Calculated properties

- monoclinic HfO2 (space group P21/c), In on Hf's site, charge -1: r²SCAN (remark: such values missed their lab check, which had only other elements; the frozen core may make Hf's shifts 10 to 20% too large) Hf 4f initial-state CLS (binding-energy scale, perfect-crystal reference) of one atom at a distance of 3.3 Å from the defect centre -0.30 eV, initial-state Hf 4f core-level binding energy shift relative to the pristine crystal, averaged over 2 atoms at 3.4 Å from the defect center (lower value of 2 inequivalent site types at that distance) -0.29 eV, average initial-state Hf 4f core-level shift (CLS, binding-energy scale) from pristine bulk for 2 atoms in the shell 3.4 Å from the defect center, higher in value of the shell's 2 environments -0.21 eV, Hf 4f initial-state CLS (binding-energy scale, perfect-crystal reference) of one atom at a distance of 3.5 Å from the defect centre -0.22 eV, Hf 4f initial-state CLS (binding-energy scale, perfect-crystal reference) of one atom at a distance of 3.6 Å from the defect centre -0.25 eV, Hf 4f initial-state CLS (binding-energy scale, perfect-crystal reference) of one atom at a distance of 3.9 Å from the defect centre -0.30 eV
- hafnium(IV) silicate (HfSiO₄) (space group I4₁/amd, #141), hafnium-site antimony (Sb_{Hf}), charge state +1: r²SCAN (remark: such values missed their lab check, which had only other elements; the frozen core may make Hf's shifts 10 to 20% too large) Hf 4f initial-state CLS (binding-energy scale, perfect-crystal reference) of one atom at a distance of 3.6 Å from the defect centre 0.28 eV